DFT results

Zr3AgZn2 (P4/mmm), +1.6% biaxial strain in the (001) plane / r2SCAN meta-GGA / out-of-plane strain ε⊥ for the (001) orientation -2.355 %
Ti2Pt2PbSi (R3m) / vdW-DF-cx / formation energy per atom -0.7 eV atom⁻¹